Compound, Case, Functional, Remark, Result
amorphous oxide with a metal composition of In:Ga:Zn = 4:1:1, "In atom (bonded to 6 O; 3.54 Å from the defect) at interstitial H (charge +1; as a hydroxyl; nearest metals In at 2.4 Å, In at 2.8 Å, In at 2.8 Å, In at 2.9 Å and Ga at 3.0 Å)", r²SCAN, "such values missed their lab check, which had only other elements; a learned potential made the glass", nuclear quadrupole interaction constant C_Q(¹¹⁵In) 226 MHz; η_Q 0.88
amorphous oxide with a metal composition of In:Ga:Zn = 10:1:1, "In atom (bonded to 5 O; 2.59 Å from the defect) at interstitial H (charge -1; as a hydroxyl; nearest metals In at 2.6 Å, In at 2.6 Å, In at 2.6 Å, In at 2.7 Å and In at 3.4 Å)", HSE06 on r²SCAN geometries, "such values missed their lab check, which had only other elements; a learned potential made the glass; it may ionize in a larger cell; metals trap two of the electrons, and in HSE06 such forms are almost never as stable as charge +1", nuclear quadrupole interaction constant C_Q(¹¹⁵In) 231 MHz
amorphous oxide with a metal composition of In:Ga:Zn = 3:1:2, "In atom (bonded to 5 O at 2.03 to 2.25 Å), no defects, quench #6", r²SCAN with semicore states, "such values missed their lab check, which had only other elements; a learned potential made the glass", nuclear quadrupole interaction constant C_Q(¹¹⁵In) 128 MHz
amorphous oxide with a metal composition of In:Ga:Zn = 2:1:1, "In atom (bonded to 6 O at 2.07 to 2.45 Å), no defects, quench #6", HSE06 on r²SCAN geometries, "such values missed their lab check, which had only other elements; a learned potential made the glass; the sign means little, as η is near 1", nuclear quadrupole interaction constant C_Q(¹¹⁵In) 216 MHz
In-Zn-O in the amorphous phase (In:Zn at. ratio 1:3), "In atom (bonded to 6 O; 2.61 Å from the defect) at interstitial H (charge -1; as a hydroxyl; nearest metals Zn at 2.0 Å, Zn at 2.2 Å, Zn at 2.6 Å, In at 2.6 Å and Zn at 2.7 Å)", LAK on r²SCAN geometries, "such values missed their lab check, which had only other elements; a learned potential made the glass; it may ionize in a larger cell; metals trap two of the electrons, and in HSE06 such forms are almost never as stable as charge +1", nuclear quadrupole interaction constant C_Q(¹¹⁵In) 171 MHz
In-Zn-O in the amorphous phase (In:Zn at. ratio 2:1), "In atom (bonded to 4 O; to 5 O without the defect; 2.55 Å from the defect) at an O vacancy holding one H (charge +1; as H on metal; the missing O was bonded to 2 In and 2 Zn; nearest metals In at 2.1 Å, Zn at 2.2 Å, Zn at 2.6 Å, In at 2.6 Å and Zn at 3.3 Å)", LAK on r²SCAN geometries, "such values missed their lab check, which had only other elements; a learned potential made the glass", nuclear quadrupole interaction constant C_Q(¹¹⁵In) 334 MHz
amorphous In-Ga oxide (In:Ga = 2:1), "In atom (bonded to 6 O; 3.34 Å from the defect) at interstitial H (charge -1; as a hydroxyl; nearest metals Ga at 2.4 Å, In at 2.6 Å, In at 2.6 Å, Ga at 2.8 Å and In at 2.9 Å)", r²SCAN, "such values missed their lab check, which had only other elements; a learned potential made the glass; metals trap two of the electrons, and in HSE06 such forms are almost never as stable as charge +1", nuclear quadrupole interaction constant C_Q(¹¹⁵In) 185 MHz; η_Q 0.77
low-density non-crystalline InGaZnO4 (mass density 5.53 g/cm³), "In atom (bonded to 5 O and 1 H; to 5 O without the defect; 1.94 Å from the defect) at interstitial H (charge -1; as H on metal; nearest metals Zn at 1.8 Å, In at 1.9 Å, Zn at 2.5 Å, Ga at 2.8 Å and In at 3.1 Å)", r²SCAN, "such values missed their lab check, which had only other elements; a learned potential made the glass; usually not the lowest form at this charge", nuclear quadrupole interaction constant C_Q(¹¹⁵In) -185 MHz; η_Q 0.30
amorphous In-Ga-Zn oxide (In:Ga:Zn = 1:1:4), "In atom (bonded to 5 O at 2.08 to 2.23 Å), defect-free, quenched sample 1", LAK on r²SCAN geometries, "such values missed their lab check, which had only other elements; a learned potential made the glass", nuclear quadrupole interaction constant C_Q(¹¹⁵In) 162 MHz
amorphous In-Ga-Zn oxide (In:Ga:Zn = 3:2:1), "In atom (bonded to 5 O; 3.97 Å from the defect) at an O vacancy holding one H (charge -1; as H on metal; the missing O was bonded to 3 In and 1 Ga; nearest metals Ga at 1.6 Å, In at 1.7 Å, In at 2.3 Å, In at 2.5 Å and Ga at 3.7 Å)", r²SCAN, "such values missed their lab check, which had only other elements; a learned potential made the glass; it may ionize in a larger cell; metals trap two of the electrons, and in HSE06 such forms are almost never as stable as charge +1", nuclear quadrupole interaction constant C_Q(¹¹⁵In) 213 MHz; η_Q 0.63
amorphous In-Ga-Zn oxide (In:Ga:Zn = 1:1:2), "In atom (bonded to 5 O at 2.03 to 2.45 Å), defect-free, quenched sample 6", r²SCAN, "such values missed their lab check, which had only other elements; a learned potential made the glass", nuclear quadrupole interaction constant C_Q(¹¹⁵In) -250 MHz; η_Q 0.59
amorphous In-Ga-Zn oxide (In:Ga:Zn = 2:2:1), "In atom (bonded to 5 O; 2.78 Å from the defect) at interstitial H (charge -1; as a hydroxyl; nearest metals Zn at 2.6 Å, In at 2.7 Å, In at 2.8 Å, In at 3.0 Å and Ga at 3.2 Å)", r²SCAN, "such values missed their lab check, which had only other elements; a learned potential made the glass; metals trap two of the electrons, and in HSE06 such forms are almost never as stable as charge +1; includes a lasting rearrangement of the glass", nuclear quadrupole interaction constant C_Q(¹¹⁵In) 154 MHz; η_Q 0.54
In-Zn-O in the amorphous phase (In:Zn at. ratio 1:1), "In atom (bonded to 5 O at 2.08 to 2.33 Å), no defects, quench #3", HSE06 on r²SCAN geometries, "such values missed their lab check, which had only other elements; a learned potential made the glass; the sign means little, as η is near 1", nuclear quadrupole interaction constant C_Q(¹¹⁵In) -301 MHz
amorphous oxide with a metal composition of In:Ga:Zn = 3:1:1, "In atom (bonded to 6 O at 2.15 to 2.28 Å), no defects, quench #2", r²SCAN with semicore states, "such values missed their lab check, which had only other elements; a learned potential made the glass", nuclear quadrupole interaction constant C_Q(¹¹⁵In) -106 MHz
amorphous oxide with a metal composition of In:Ga:Zn = 5:1:3, "In atom (bonded to 6 O at 2.09 to 2.35 Å), no defects, quench #4", LAK on r²SCAN geometries, "such values missed their lab check, which had only other elements; a learned potential made the glass", nuclear quadrupole interaction constant C_Q(¹¹⁵In) -124 MHz
amorphous In-Ga-Zn oxide (In:Ga:Zn = 4:2:3), "In atom (bonded to 5 O and 1 H; to 5 O without the defect; 2.03 Å from the defect) at interstitial H (charge -1; as H on metal; nearest metals In at 1.8 Å, In at 2.0 Å, Ga at 2.1 Å, In at 2.6 Å and In at 3.5 Å)", r²SCAN, "such values missed their lab check, which had only other elements; a learned potential made the glass; usually not the lowest form at this charge", nuclear quadrupole interaction constant C_Q(¹¹⁵In) 141 MHz; η_Q 0.19
amorphous In-Ga-Zn oxide (In:Ga:Zn = 2:1:2), "In atom (bonded to 5 O at 2.07 to 2.51 Å), defect-free, quenched sample 3", LAK on r²SCAN geometries, "such values missed their lab check, which had only other elements; a learned potential made the glass; the sign means little, as η is near 1", nuclear quadrupole interaction constant C_Q(¹¹⁵In) -217 MHz
In-Ga-O in the amorphous phase (In:Ga at. ratio 1:1), "In atom (bonded to 5 O; 3.39 Å from the defect) at an O vacancy holding one H (charge +1; as H on metal; the missing O was bonded to 2 In and 2 Ga; nearest metals In at 2.2 Å, Ga at 2.4 Å, Ga at 2.4 Å, In at 2.8 Å and Ga at 3.4 Å)", LAK on r²SCAN geometries, "such values missed their lab check, which had only other elements; a learned potential made the glass", nuclear quadrupole interaction constant C_Q(¹¹⁵In) -170 MHz
amorphous oxide with a metal composition of In:Ga:Zn = 1:2:1, "In atom (bonded to 6 O at 2.06 to 2.47 Å), no defects, quench #3", LAK on r²SCAN geometries, "such values missed their lab check, which had only other elements; a learned potential made the glass", nuclear quadrupole interaction constant C_Q(¹¹⁵In) 266 MHz
amorphous oxide with a metal composition of In:Ga:Zn = 1:3:6, "In atom (bonded to 5 O; 3.29 Å from the defect) at interstitial H (charge -1; as H on metal; nearest metals Ga at 1.6 Å, Ga at 2.3 Å, Zn at 2.6 Å, Zn at 3.1 Å and Zn at 3.3 Å)", LAK on r²SCAN geometries, "such values missed their lab check, which had only other elements; a learned potential made the glass; usually not the lowest form at this charge", nuclear quadrupole interaction constant C_Q(¹¹⁵In) 179 MHz
amorphous In2O3, "In atom (bonded to 5 O at 2.06 to 2.20 Å), defect-free, quenched sample 4", r²SCAN, "such values missed their lab check, which had only other elements; a learned potential made the glass", nuclear quadrupole interaction constant C_Q(¹¹⁵In) -69 MHz; η_Q 0.74
amorphous oxide with a metal composition of In:Ga:Zn = 2:1:3, "In atom (with a share of the trapped electrons; neighbours O at 2.02, 2.23, 2.50 and 2.57 Å; H at 2.39 Å; nearest metal Zn at 2.46 Å; 1.86 Å from the defect) at an O vacancy holding one H (charge -1; as H on metal; the missing O was bonded to 1 In, 1 Ga and 2 Zn; nearest metals In at 1.9 Å, Ga at 1.9 Å, Zn at 2.4 Å, Zn at 2.4 Å and Zn at 3.4 Å)", r²SCAN, "such values missed their lab check, which had only other elements; a learned potential made the glass; it may ionize in a larger cell; metals trap two of the electrons, and in HSE06 such forms are almost never as stable as charge +1", nuclear quadrupole interaction constant C_Q(¹¹⁵In) -564 MHz; η_Q 0.47
amorphous In-Ga-Zn oxide (In:Ga:Zn = 5:1:6), "In atom (bonded to 6 O; to 5 O without the defect; 3.94 Å from the defect) at interstitial H (charge -1; as H on metal; nearest metals Zn at 1.7 Å, Zn at 1.8 Å, In at 2.6 Å, In at 2.9 Å and Ga at 3.0 Å)", HSE06 on r²SCAN geometries, "such values missed their lab check, which had only other elements; a learned potential made the glass; usually not the lowest form at this charge", nuclear quadrupole interaction constant C_Q(¹¹⁵In) 356 MHz